Relaxed structures from a DFT study of Y on Al's site next to Zr on Al's site in AlN (P63mc)

They can include metastable forms and reference structures, such as a clean host or a free molecule. Learned potentials proposed many of the starting structures, and made any amorphous part.

A periodic cell (Al148N150YZr, charge +1), relaxed in DD-r2SCAN (23.6% exact exchange):
300
Lattice="15.468 0 0 -7.734 13.3956 0 0 0 14.8518" pbc="T T T"
Al 0.009 1.792 0.001
Al 3.09 1.791 0.001
Al 12.419 1.872 0.006
Al -1.536 4.483 0.003
Al 1.548 4.461 0.001
Al 4.636 4.464 0
Al 7.72 4.484 0.004
Al 10.828 4.485 -0.001
Al -3.097 7.144 0
Al -0.016 7.116 0
Al 6.196 7.124 0.003
Al 9.281 7.146 -0.001
Al -4.643 9.822 -0.001
Al 7.75 9.815 -0.001
Al -6.168 12.504 0.003
Al -3.127 12.504 0
Al 6.283 12.5 0.006
N 1.542 9.552 1.804
N -0.239 12.635 1.804
N 3.322 12.635 1.826
N 0.004 1.79 1.89
N 3.084 1.792 1.89
N 6.151 1.834 1.887
N 9.278 1.782 1.891
N 12.407 1.835 1.89
N -1.545 4.464 1.893
N 1.546 4.455 1.89
N 4.636 4.464 1.889
N 7.731 4.47 1.896
N 10.826 4.468 1.894
N -3.097 7.143 1.893
N -0.025 7.086 1.889
N 3.116 7.091 1.887
N 6.189 7.141 1.896
N 9.279 7.144 1.891
N -4.644 9.823 1.893
N -1.54 9.829 1.892
N 4.634 9.824 1.891
N 7.735 9.822 1.893
N -6.188 12.506 1.893
N -3.157 12.511 1.89
N 6.246 12.508 1.89
Al 1.547 0.895 2.477
Al 4.624 0.902 2.473
Al 7.673 0.95 2.478
Al 13.936 0.903 2.481
Al 10.876 0.975 2.496
Al 0.001 3.573 2.477
Al 3.092 3.572 2.476
Al 6.175 3.594 2.483
Al 9.277 3.584 2.484
Al 12.383 3.601 2.489
Al -1.563 6.234 2.485
Al 1.546 6.234 2.473
Al 4.653 6.232 2.483
Al 7.738 6.254 2.482
Al 10.823 6.256 2.478
Al -0.029 8.848 2.476
Al -3.098 8.929 2.476
Al 3.111 8.851 2.478
Al 6.195 8.923 2.484
Al 9.282 8.926 2.478
Al -4.664 11.606 2.485
Al -1.634 11.627 2.476
Y 1.514 11.592 2.467
Al 4.735 11.611 2.496
Al 7.763 11.604 2.489
N 1.545 0.893 4.368
N 4.639 0.894 4.367
N 7.732 0.889 4.375
N 10.829 0.893 4.38
N 13.918 0.892 4.373
N -0.002 3.572 4.368
N 3.093 3.573 4.367
N 6.186 3.576 4.372
N 9.28 3.568 4.372
N 12.373 3.575 4.377
N 4.642 6.25 4.372
N -1.552 6.25 4.374
N 1.546 6.251 4.367
N 7.735 6.253 4.37
N 10.826 6.252 4.367
N -3.092 8.933 4.367
N 0.005 8.931 4.373
N 3.088 8.932 4.375
N 6.183 8.933 4.372
N 9.28 8.93 4.367
N -4.645 11.608 4.374
N -1.545 11.615 4.373
N 4.64 11.613 4.38
N 7.735 11.608 4.377
N 1.546 11.61 4.637
Al 0.002 1.788 4.953
Al 3.091 1.788 4.951
Al 6.18 1.792 4.958
Al 9.277 1.786 4.968
Al 12.379 1.793 4.97
Al -1.545 4.466 4.958
Al 1.546 4.464 4.951
Al 4.637 4.464 4.957
Al 7.732 4.468 4.955
Al 10.825 4.469 4.956
Al -3.096 7.146 4.954
Al -0.002 7.137 4.958
Al 3.094 7.136 4.958
Al 6.187 7.143 4.955
Al 9.281 7.145 4.954
Al -4.641 9.822 4.954
Al -1.547 9.825 4.957
Al 1.545 9.791 5.042
Al 4.637 9.822 4.968
Al 7.736 9.821 4.956
Al -6.186 12.505 4.958
Al -3.102 12.506 4.958
Al -0.03 12.519 5.042
Al 3.119 12.518 5.042
Al 6.195 12.504 4.97
N 0 1.787 6.841
N 3.092 1.787 6.84
N 6.184 1.79 6.846
N -1.546 4.465 6.844
N 1.546 4.465 6.841
N 4.638 4.465 6.844
N 7.733 4.466 6.842
N 10.826 4.468 6.843
N -3.096 7.145 6.842
N -0.003 7.141 6.846
N 3.095 7.141 6.846
N 6.186 7.144 6.843
N 9.28 7.145 6.842
N -4.642 9.823 6.842
N -1.547 9.825 6.85
N 7.735 9.822 6.843
N -6.188 12.505 6.844
N -3.098 12.503 6.846
N 9.282 1.782 6.863
N 12.372 1.789 6.859
N 1.545 9.798 6.913
N 4.637 9.828 6.863
N -0.024 12.516 6.913
N 3.118 12.518 6.916
N 6.187 12.501 6.859
Al 1.547 0.895 7.426
Al 4.636 0.895 7.427
Al 13.926 0.897 7.429
Al 0.001 3.573 7.426
Al 3.092 3.572 7.426
Al 6.184 3.576 7.427
Al 9.279 3.58 7.426
Al 12.374 3.581 7.427
Al 1.546 6.248 7.427
Al 4.642 6.248 7.427
Al -1.551 6.25 7.425
Al 7.735 6.253 7.425
Al 10.826 6.254 7.427
Al -3.098 8.929 7.426
Al 6.192 8.927 7.426
Al 9.282 8.929 7.427
Al -4.644 11.608 7.425
Al 1.547 11.611 7.432
Al 7.741 11.606 7.427
Al 7.723 0.908 7.454
Al 10.831 0.904 7.469
Al -0.013 8.918 7.452
Al 3.1 8.915 7.454
Al -1.565 11.606 7.452
Al 4.651 11.609 7.469
N 1.547 0.895 9.316
N 4.636 0.895 9.315
N 7.726 0.902 9.336
N 13.928 0.898 9.315
N 0 3.573 9.316
N 3.092 3.572 9.316
N 6.185 3.575 9.315
N 9.28 3.582 9.313
N 12.373 3.58 9.314
N 1.546 6.248 9.315
N 4.641 6.249 9.315
N -1.551 6.251 9.313
N 7.735 6.253 9.313
N 10.826 6.254 9.316
N -3.099 8.928 9.314
N -0.01 8.924 9.335
N 3.097 8.92 9.336
N 6.194 8.926 9.313
N 9.281 8.929 9.316
N -4.643 11.607 9.313
N -1.558 11.606 9.335
N 7.74 11.606 9.314
N 10.828 0.894 9.37
N 1.551 11.613 9.354
N 4.641 11.611 9.37
Al 0.007 1.791 9.901
Al 3.091 1.788 9.901
Al 6.174 1.794 9.903
Al 9.266 1.806 9.895
Al 12.393 1.802 9.893
Al -1.544 4.469 9.896
Al 1.547 4.463 9.9
Al 4.638 4.465 9.899
Al 7.73 4.471 9.896
Al 10.826 4.472 9.898
Al -3.096 7.144 9.899
Al -0.003 7.133 9.899
Al 3.093 7.13 9.903
Al 6.189 7.139 9.896
Al 9.28 7.145 9.899
Al -4.643 9.823 9.899
Al -1.559 9.817 9.904
Al 1.542 9.811 9.897
Al 4.65 9.802 9.895
Al 7.738 9.821 9.898
Al -6.183 12.504 9.896
Al -3.106 12.507 9.899
Al -0.014 12.506 9.897
Al 3.09 12.501 9.94
Al 6.209 12.512 9.893
N 0.005 1.79 11.793
N 3.091 1.789 11.791
N 6.174 1.794 11.79
N 9.261 1.813 11.775
N 12.4 1.808 11.776
N -1.541 4.469 11.783
N 1.547 4.463 11.791
N 4.636 4.464 11.788
N 7.727 4.472 11.785
N 10.827 4.469 11.79
N -3.095 7.144 11.789
N -0.002 7.128 11.783
N 3.093 7.13 11.79
N 6.188 7.136 11.785
N 9.279 7.145 11.79
N -4.642 9.824 11.789
N -1.558 9.818 11.787
N 1.54 9.804 11.796
N 4.653 9.794 11.775
N 7.736 9.822 11.79
N -6.181 12.507 11.784
N -3.109 12.511 11.783
N -0.021 12.508 11.796
N 6.219 12.515 11.776
N 3.092 12.503 11.929
Al 10.828 0.985 12.303
Al 4.72 11.566 12.303
Al 1.55 0.894 12.374
Al 4.632 0.896 12.375
Al 7.721 0.912 12.355
Al 13.932 0.9 12.369
Al 0.002 3.576 12.374
Al 3.092 3.573 12.374
Al 6.182 3.579 12.372
Al 9.271 3.598 12.373
Al 12.383 3.596 12.37
Al -1.551 6.25 12.371
Al 1.544 6.244 12.375
Al 4.643 6.245 12.372
Al 7.734 6.252 12.374
Al 10.826 6.257 12.375
Al -3.103 8.926 12.377
Al -0.024 8.905 12.356
Al 3.103 8.911 12.354
Al 6.204 8.911 12.373
Al 9.284 8.928 12.375
Al -4.645 11.608 12.371
Al -1.582 11.602 12.356
Al 1.478 11.571 12.354
Al 7.758 11.606 12.369
N 7.733 0.92 14.241
N 10.833 1.107 14.193
N -0.047 8.883 14.235
N 3.116 8.917 14.241
N 4.827 11.508 14.193
N -1.612 11.594 14.235
N 1.546 0.893 14.267
N 4.636 0.895 14.268
N 13.913 0.889 14.27
N -0.001 3.573 14.267
N 3.093 3.573 14.265
N 6.184 3.582 14.262
N 9.266 3.618 14.265
N 12.389 3.62 14.258
N -1.556 6.249 14.259
N 1.545 6.248 14.268
N 4.647 6.245 14.262
N 7.737 6.254 14.264
N 10.826 6.26 14.266
N -3.104 8.925 14.268
N 6.219 8.896 14.265
N 9.287 8.926 14.266
N 1.397 11.524 14.303
N -4.648 11.604 14.259
N 7.782 11.599 14.258
Zr 3.15 12.536 14.659
Al 6.17 1.805 14.849
Al 9.241 1.86 14.849
Al 3.101 7.121 14.849
Al 1.51 9.69 14.813
Al -1.562 9.816 14.841
Al 4.684 9.753 14.849
Al -0.135 12.539 14.813

A periodic cell (Al148N150YZr, net moment 1 μB), relaxed in DD-r2SCAN (23.6% exact exchange):
300
Lattice="15.468 0 0 -7.734 13.3956 0 0 0 14.8518" pbc="T T T"
Al 0 1.787 0
Al 3.09 1.786 0.001
Al 6.185 1.778 0.003
Al 9.28 1.78 0
Al 12.375 1.783 0
Al 1.545 4.463 0.001
Al 4.632 4.461 0.006
Al 7.728 4.461 0.028
Al 10.833 4.456 0.013
Al -3.086 7.145 0.009
Al 3.085 7.147 0.003
Al 6.18 7.142 0.028
Al -4.636 9.83 0.009
Al 1.543 9.825 0.002
Al 4.634 9.826 0
Al 7.728 9.834 0.013
Al -0.002 12.499 0.002
Al 3.091 12.501 0.001
Al 6.184 12.505 0
N 0.001 1.787 1.89
N 3.092 1.788 1.891
N 6.188 1.78 1.89
N 9.281 1.777 1.886
N 12.375 1.783 1.888
N -1.543 4.463 1.886
N 1.547 4.464 1.891
N 4.634 4.462 1.89
N 7.733 4.469 1.93
N 10.835 4.457 1.896
N -3.085 7.148 1.894
N 0.002 7.147 1.885
N 3.088 7.149 1.89
N 6.19 7.143 1.93
N 9.276 7.142 1.911
N -4.633 9.83 1.894
N -1.543 9.826 1.885
N 1.545 9.825 1.891
N 4.632 9.829 1.886
N 7.73 9.834 1.896
N -6.188 12.508 1.886
N -3.091 12.504 1.885
N 0 12.501 1.891
N 3.091 12.502 1.888
N 6.185 12.505 1.888
Al 1.547 0.896 2.475
Al 4.638 0.891 2.471
Al 7.735 0.889 2.475
Al 10.83 0.89 2.472
Al 13.922 0.894 2.473
Al 0.002 3.572 2.475
Al 3.09 3.571 2.48
Al 6.174 3.563 2.468
Al 9.291 3.558 2.465
Al 12.384 3.567 2.473
Al -1.539 6.248 2.468
Al 4.625 6.246 2.468
Al 10.837 6.248 2.463
Al 1.544 6.251 2.471
Al 7.74 6.255 2.523
Al -3.087 8.935 2.469
Al 0 8.931 2.473
Al 3.09 8.934 2.475
Al 6.18 8.948 2.465
Al 9.282 8.941 2.463
Al -4.639 11.619 2.468
Al -1.547 11.61 2.473
Al 1.546 11.61 2.475
Al 4.638 11.614 2.472
Al 7.734 11.621 2.473
N 9.3 3.547 4.341
N 6.167 3.554 4.35
N 4.615 6.244 4.349
N 6.174 8.961 4.341
N 1.548 0.899 4.365
N 4.636 0.892 4.357
N 7.736 0.89 4.366
N 10.835 0.888 4.359
N 13.925 0.896 4.361
N 0.005 3.571 4.365
N 3.094 3.573 4.371
N 12.388 3.565 4.359
N -1.529 6.244 4.35
N 1.543 6.249 4.357
N 10.855 6.243 4.353
N -3.084 8.937 4.352
N 0.001 8.931 4.362
N 3.092 8.934 4.366
N 9.287 8.959 4.353
N -4.638 11.629 4.35
N -1.546 11.611 4.362
N 1.547 11.61 4.365
N 4.639 11.619 4.359
N 7.734 11.626 4.359
N 7.745 6.258 4.496
Al 0.002 1.788 4.949
Al 6.181 1.769 4.948
Al 12.379 1.781 4.946
Al 7.736 4.382 4.907
Al 10.837 4.449 4.926
Al -1.54 4.464 4.947
Al -3.061 7.15 4.926
Al 0.004 7.145 4.945
Al 3.075 7.148 4.948
Al 6.116 7.189 4.907
Al 9.361 7.191 4.947
Al -4.62 9.85 4.926
Al 7.725 9.84 4.926
Al -6.185 12.51 4.947
Al -3.091 12.507 4.945
Al 3.094 12.503 4.949
Al 6.185 12.51 4.946
Al 3.095 1.787 4.95
Al 9.291 1.768 4.952
Al 1.548 4.467 4.95
Al 4.641 4.466 4.952
Al -1.541 9.827 4.95
Al 1.544 9.826 4.951
Al 4.629 9.842 4.952
Al 0 12.5 4.951
N 6.171 1.735 6.833
N 9.304 1.732 6.842
N 0.002 1.788 6.839
N 3.096 1.789 6.842
N 12.38 1.776 6.836
N 7.754 4.208 6.779
N 10.835 4.436 6.81
N -1.538 4.463 6.84
N 1.55 4.467 6.842
N 4.657 4.475 6.85
N -3.01 7.16 6.801
N 0.01 7.15 6.832
N 3.041 7.157 6.833
N 5.974 7.291 6.779
N 9.505 7.274 6.833
N -1.537 9.83 6.84
N 1.539 9.829 6.84
N 7.712 9.846 6.81
N -4.586 9.889 6.801
N 4.605 9.871 6.842
N -6.185 12.512 6.84
N -3.084 12.509 6.832
N 0.001 12.494 6.84
N 3.09 12.501 6.839
N 6.181 12.513 6.836
Zr 7.668 6.214 7.218
Al 1.547 0.901 7.427
Al 4.632 0.879 7.431
Al 7.735 0.877 7.426
Al 10.843 0.874 7.432
Al 13.926 0.896 7.426
Al 6.161 3.492 7.44
Al 9.327 3.496 7.436
Al 0.006 3.569 7.427
Al 3.094 3.573 7.431
Al 12.391 3.557 7.423
Al -1.511 6.25 7.426
Al 10.962 6.227 7.374
Al 1.529 6.252 7.431
Al 4.557 6.27 7.44
Al -3.085 8.936 7.409
Al 0.001 8.931 7.424
Al 3.08 8.94 7.426
Al 6.144 9.009 7.436
Al 9.327 9.06 7.374
Al -4.624 11.642 7.426
Al -1.546 11.61 7.424
Al 1.546 11.609 7.425
Al 4.631 11.634 7.432
Al 7.729 11.632 7.423
N 11.078 6.098 9.22
N 9.273 9.224 9.22
N 1.545 0.903 9.316
N 4.631 0.884 9.321
N 7.734 0.884 9.322
N 10.83 0.885 9.325
N 13.924 0.895 9.316
N 6.137 3.493 9.321
N 12.411 3.518 9.313
N 0.008 3.567 9.316
N 3.085 3.568 9.319
N 9.281 3.567 9.331
N 7.417 6.069 9.335
N -1.487 6.243 9.316
N 1.534 6.249 9.321
N 4.546 6.249 9.321
N -3.106 8.924 9.312
N -0.002 8.932 9.318
N 3.085 8.936 9.322
N 6.183 8.934 9.331
N -1.547 11.608 9.318
N 1.545 11.609 9.317
N 4.634 11.616 9.325
N -4.618 11.667 9.316
N 7.705 11.669 9.313
Y 9.259 7.132 9.752
Al 6.172 1.745 9.918
Al 0 1.786 9.902
Al 3.092 1.786 9.903
Al 9.281 1.772 9.912
Al 12.384 1.763 9.91
Al 7.661 4.374 9.934
Al 10.883 4.404 9.902
Al -1.535 4.457 9.897
Al 1.545 4.465 9.903
Al 4.63 4.46 9.903
Al -3.022 7.123 9.896
Al 0.015 7.148 9.912
Al 6.071 7.127 9.934
Al 3.05 7.152 9.918
Al -1.551 9.822 9.898
Al 1.54 9.829 9.903
Al 4.628 9.831 9.912
Al -4.624 9.897 9.896
Al 7.708 9.903 9.902
Al -6.189 12.517 9.897
Al -3.083 12.514 9.912
Al 0.001 12.495 9.903
Al 3.087 12.499 9.909
Al 6.171 12.523 9.91
N -0.002 1.785 11.793
N 3.092 1.785 11.795
N 6.182 1.773 11.808
N 9.279 1.78 11.802
N 12.373 1.78 11.8
N 7.724 4.441 11.823
N -1.548 4.463 11.792
N 1.544 4.465 11.795
N 4.638 4.465 11.802
N 10.828 4.46 11.799
N -3.096 7.138 11.793
N -0.002 7.146 11.801
N 3.079 7.147 11.808
N 6.161 7.148 11.823
N -4.647 9.825 11.793
N -1.553 9.821 11.79
N 1.541 9.825 11.794
N 4.634 9.826 11.802
N 7.729 9.828 11.799
N -6.19 12.504 11.792
N -3.093 12.501 11.801
N -0.002 12.498 11.794
N 3.089 12.5 11.798
N 6.181 12.506 11.8
N 9.271 7.139 11.982
Al 1.544 0.894 12.376
Al 4.634 0.888 12.386
Al 7.732 0.886 12.384
Al 10.827 0.889 12.382
Al 13.921 0.894 12.383
Al -0.001 3.571 12.376
Al 3.089 3.57 12.378
Al 6.176 3.559 12.399
Al 9.28 3.568 12.391
Al 12.377 3.567 12.381
Al -1.547 6.248 12.379
Al 1.539 6.249 12.386
Al 4.623 6.249 12.399
Al 7.707 6.236 12.419
Al 10.835 6.242 12.426
Al -3.1 8.927 12.374
Al -0.005 8.932 12.378
Al 3.086 8.933 12.384
Al 6.182 8.932 12.391
Al 9.275 8.942 12.426
Al -4.644 11.612 12.379
Al -1.549 11.606 12.378
Al 1.543 11.608 12.381
Al 4.636 11.612 12.382
Al 7.73 11.616 12.381
N 1.545 0.894 14.266
N 4.636 0.892 14.273
N 7.732 0.888 14.271
N 10.827 0.891 14.27
N 13.922 0.894 14.27
N 0 3.571 14.266
N 3.09 3.57 14.267
N 6.182 3.566 14.289
N 9.278 3.572 14.286
N 12.377 3.567 14.27
N -1.545 6.249 14.269
N 1.543 6.249 14.273
N 7.71 6.238 14.311
N 10.841 6.241 14.31
N 4.632 6.251 14.289
N -3.096 8.929 14.267
N -0.002 8.931 14.267
N 3.088 8.932 14.271
N 6.185 8.929 14.286
N 9.278 8.948 14.31
N -4.642 11.612 14.269
N -1.547 11.608 14.267
N 1.544 11.609 14.269
N 4.638 11.611 14.27
N 7.731 11.615 14.27
Al -0.001 7.145 14.85
Al 9.273 7.14 14.844
Al -1.548 9.823 14.849
Al -3.094 12.502 14.85
Al -1.545 4.463 14.85
Al -6.189 12.506 14.85

A periodic cell (Al148N150YZr, charge -1, net moment 2 μB), relaxed in DD-r2SCAN (23.6% exact exchange):
300
Lattice="15.468 0 0 -7.734 13.3956 0 0 0 14.8518" pbc="T T T"
Al -0.002 1.785 0.001
Al 9.278 1.789 0.003
Al 7.733 4.465 0.003
Al 10.826 4.466 -0.001
Al 6.188 7.141 0.003
Al 9.28 7.144 -0.001
Al 1.54 9.82 0.043
Al -6.19 12.503 0.001
Al 6.189 12.504 0.005
N 3.101 7.112 1.85
N -0.025 12.526 1.85
N -0.002 1.782 1.89
N 3.088 1.783 1.885
N 6.179 1.791 1.884
N 9.277 1.788 1.892
N 12.379 1.788 1.882
N -1.55 4.448 1.872
N 1.545 4.449 1.879
N 4.64 4.456 1.884
N 7.732 4.464 1.891
N 10.825 4.464 1.888
N -3.102 7.14 1.874
N -0.008 7.113 1.862
N 6.186 7.141 1.892
N 9.278 7.143 1.888
N -4.657 9.83 1.872
N -1.578 9.833 1.862
N 4.666 9.834 1.86
N 7.738 9.827 1.882
N -6.193 12.504 1.89
N -3.109 12.51 1.879
N 3.115 12.521 1.86
N 6.189 12.504 1.895
N 1.534 9.817 2
Al 1.553 6.239 2.448
Al 3.161 8.885 2.44
Al -1.555 11.622 2.448
Al 1.541 11.692 2.44
Al 1.544 0.892 2.474
Al 4.635 0.896 2.471
Al 7.723 0.903 2.48
Al 10.832 0.904 2.474
Al 13.918 0.893 2.477
Al -0.004 3.568 2.472
Al 3.093 3.567 2.471
Al 6.184 3.571 2.477
Al 9.279 3.573 2.479
Al 12.372 3.569 2.471
Al -1.563 6.229 2.458
Al 4.643 6.238 2.48
Al 7.734 6.25 2.479
Al 10.824 6.25 2.476
Al -3.121 8.928 2.458
Al -0.086 8.881 2.474
Al 6.199 8.929 2.474
Al 9.277 8.931 2.471
Al -4.647 11.609 2.472
Al 4.637 11.608 2.471
Al 7.732 11.608 2.477
N -1.602 6.174 4.331
N 1.571 6.225 4.331
N -0.309 8.752 4.325
N 3.364 8.77 4.272
N -3.189 8.922 4.331
N -1.558 11.644 4.331
N 1.542 11.925 4.272
N 1.543 0.891 4.364
N 4.631 0.903 4.36
N 13.921 0.891 4.369
N 7.702 0.951 4.369
N 10.852 0.957 4.358
N -0.002 3.562 4.365
N 3.097 3.559 4.36
N 6.188 3.573 4.365
N 9.278 3.581 4.367
N 12.365 3.566 4.357
N 4.674 6.196 4.369
N 7.74 6.245 4.367
N 10.818 6.246 4.365
N 6.254 8.92 4.358
N 9.27 8.926 4.357
N -4.651 11.613 4.365
N 4.628 11.603 4.371
N 7.732 11.611 4.368
Al 9.277 1.797 4.947
Al 1.552 4.448 4.948
Al 7.732 4.464 4.95
Al 10.827 4.465 4.948
Al -0.037 7.018 4.911
Al -3.095 7.144 4.933
Al 6.194 7.137 4.947
Al 9.279 7.145 4.948
Y 1.558 9.831 4.863
Al -1.675 9.855 4.911
Al -3.107 12.516 4.948
Al 0 1.78 4.953
Al 3.087 1.783 4.951
Al 6.169 1.804 4.957
Al 12.385 1.803 4.957
Al -1.564 4.432 4.955
Al 4.646 4.441 4.957
Al 3.134 7.09 4.958
Al -4.678 9.825 4.955
Al 4.721 9.797 4.955
Al 7.753 9.825 4.957
Al -6.193 12.506 4.953
Al 6.182 12.5 4.955
Al -0.027 12.566 4.958
Al 3.11 12.587 4.955
N -0.001 1.776 6.843
N 3.088 1.783 6.842
N 9.278 1.795 6.846
N 12.38 1.791 6.847
N -1.576 4.404 6.845
N 1.571 4.411 6.838
N 7.732 4.464 6.843
N 10.823 4.463 6.843
N -0.02 6.842 6.772
N -3.095 7.144 6.838
N 6.193 7.139 6.846
N 9.276 7.142 6.843
N -4.708 9.829 6.845
N 4.718 9.822 6.846
N 7.741 9.827 6.847
N -1.819 9.958 6.772
N -6.197 12.508 6.843
N 6.189 12.504 6.846
N -3.129 12.551 6.838
N 3.13 12.571 6.846
N 6.179 1.795 6.85
N 4.644 4.454 6.85
N 3.103 7.133 6.861
N -0.005 12.517 6.861
Zr 0.001 8.931 7.091
N 1.822 9.983 7.092
Al 1.544 0.892 7.426
Al 4.629 0.912 7.434
Al 7.728 0.908 7.436
Al 10.838 0.926 7.44
Al 13.92 0.891 7.427
Al -0.001 3.562 7.421
Al 3.104 3.554 7.434
Al 6.19 3.574 7.434
Al 9.277 3.577 7.427
Al 12.359 3.557 7.438
Al -1.582 6.177 7.437
Al 1.566 6.187 7.428
Al 4.65 6.24 7.436
Al 7.735 6.246 7.427
Al 10.824 6.25 7.421
Al -3.176 8.938 7.437
Al 6.22 8.924 7.44
Al 9.259 8.926 7.438
Al -4.651 11.614 7.421
Al 4.637 11.608 7.427
Al 7.731 11.61 7.427
Al -1.593 11.659 7.428
Al 3.204 8.926 7.502
Al 1.598 11.708 7.502
N 1.547 0.893 9.319
N 4.637 0.9 9.325
N 7.73 0.908 9.328
N 10.833 0.912 9.332
N 13.921 0.895 9.32
N 0 3.569 9.317
N 3.097 3.567 9.325
N 6.19 3.574 9.323
N 9.28 3.577 9.319
N 12.371 3.574 9.327
N -1.553 6.242 9.326
N 1.556 6.241 9.323
N 4.651 6.241 9.328
N 7.738 6.249 9.319
N 10.826 6.251 9.315
N -3.105 8.93 9.326
N 6.206 8.927 9.332
N 9.28 8.927 9.327
N -4.643 11.612 9.317
N -1.551 11.623 9.323
N 4.641 11.61 9.329
N 7.735 11.609 9.32
N 0.012 8.938 9.382
N 3.154 8.905 9.384
N 1.554 11.675 9.384
Al 1.567 9.835 9.846
Al 0 1.785 9.9
Al 3.091 1.785 9.907
Al 6.184 1.791 9.906
Al 9.281 1.793 9.907
Al 12.379 1.792 9.91
Al -1.545 4.462 9.906
Al 1.547 4.461 9.903
Al 4.643 4.46 9.906
Al 7.735 4.466 9.905
Al 10.826 4.468 9.903
Al -3.093 7.145 9.9
Al 3.102 7.132 9.924
Al 6.193 7.141 9.907
Al 9.282 7.142 9.903
Al 0.005 7.158 9.892
Al -4.643 9.827 9.906
Al -1.533 9.821 9.892
Al 4.665 9.825 9.933
Al 7.741 9.825 9.91
Al -6.188 12.504 9.9
Al -3.098 12.506 9.903
Al -0.007 12.517 9.924
Al 3.107 12.523 9.933
Al 6.189 12.504 9.901
N 0 1.784 11.79
N 3.091 1.785 11.795
N 6.184 1.79 11.795
N 9.281 1.792 11.795
N 12.378 1.789 11.798
N -1.546 4.461 11.794
N 1.547 4.458 11.791
N 4.642 4.461 11.795
N 7.734 4.466 11.795
N 10.826 4.467 11.793
N -3.096 7.143 11.791
N 0.001 7.137 11.797
N 3.097 7.137 11.814
N 6.192 7.142 11.795
N 9.281 7.143 11.793
N -4.644 9.827 11.794
N -1.553 9.829 11.797
N 1.563 9.834 11.784
N 4.655 9.828 11.819
N 7.738 9.826 11.798
N -6.189 12.504 11.79
N -3.1 12.507 11.791
N -0.005 12.51 11.814
N 3.105 12.514 11.819
N 6.193 12.506 11.791
Al 0.014 8.939 12.349
Al 1.545 0.893 12.377
Al 4.639 0.895 12.376
Al 7.733 0.901 12.378
Al 10.829 0.903 12.382
Al 13.923 0.894 12.378
Al 0 3.569 12.374
Al 3.094 3.571 12.376
Al 6.188 3.573 12.379
Al 9.281 3.575 12.38
Al 12.374 3.575 12.375
Al 1.544 6.245 12.372
Al 4.646 6.247 12.378
Al -1.546 6.252 12.368
Al 7.736 6.25 12.38
Al 10.828 6.252 12.376
Al -3.093 8.932 12.368
Al 3.09 8.937 12.376
Al 6.196 8.927 12.382
Al 9.282 8.929 12.375
Al -4.643 11.612 12.374
Al -1.554 11.61 12.372
Al 1.55 11.604 12.376
Al 4.65 11.615 12.383
Al 7.735 11.612 12.378
N 1.544 0.892 14.266
N 4.638 0.896 14.264
N 7.733 0.905 14.261
N 10.825 0.903 14.266
N 13.921 0.893 14.267
N -0.001 3.566 14.261
N 3.094 3.57 14.264
N 6.188 3.573 14.266
N 9.279 3.574 14.269
N 12.37 3.572 14.262
N -1.553 6.247 14.256
N 1.545 6.24 14.257
N 4.649 6.245 14.261
N 7.735 6.25 14.269
N 10.823 6.249 14.263
N -3.101 8.928 14.256
N 0.005 8.934 14.268
N 3.087 8.934 14.284
N 6.194 8.924 14.266
N 9.279 8.927 14.262
N -4.646 11.612 14.261
N -1.558 11.614 14.257
N 1.546 11.603 14.284
N 4.649 11.615 14.263
N 7.733 11.611 14.267
Al 3.091 1.785 14.849
Al 12.375 1.788 14.849
Al -1.548 4.461 14.841
Al 1.545 4.458 14.845
Al -3.097 7.143 14.841
Al -0.002 7.137 14.831
Al 3.095 7.132 14.828
Al -4.645 9.825 14.841
Al -1.555 9.826 14.831
Al 4.65 9.828 14.836
Al 7.736 9.824 14.849
Al -3.101 12.505 14.845
Al -0.01 12.511 14.828
Al 3.102 12.509 14.836
Al 6.185 1.788 14.85
Al 4.64 4.463 14.85
